First-principles data

interstitial F in a TiN(001)/a-HfO<sub>2</sub>/TiN(001) stack with an excess of 5.2 O per nm², 2.5 Å from the outermost electrode layer at interface 1, areal density 8.6×10¹³ cm⁻² by PBEsol (remark: one site in one model; includes a wider rearrangement of the stack; not checked against measurements) → defect formation energy at the electrode Fermi level, referenced to F<sub>2</sub> molecules -2.37 eV